## bare Co(0001) versus amorphous SiO2 with 4.1 OH per nm², initial uptake of tricarbonyl(trimethylenemethane)ruthenium after the inhibitor ethanol (100 Pa; a full layer wherever it stays), precursor at 10 Pa
transition-state theory on optB88-vdW//r2SCAN+rVV10 (no better than guessing on published processes) results
remark: r2SCAN+rVV10 missed its lab check on sticking probabilities; first steps on ideal surfaces, not a film's selectivity; one patch of a glass that a learned potential made; the limits are for a further step that takes 1 s or no time; the reference surface relaxed to a lower form; the slab has a lower form; this approach missed its lab check on selectivity; uptake on Co(0001) is rough
lower bound on log10(r_uptake on Co(0001) / r_uptake on SiO2) at 250 °C: -11.5
lower bound on log10(r_uptake on Co(0001) / r_uptake on SiO2) at 350 °C: -9.6
upper end of the range of log10(rate on Co(0001) / rate on SiO2) for uptake at 250 °C: -9.2
upper end of the range of log10(rate on Co(0001) / rate on SiO2) for uptake at 350 °C: -5.7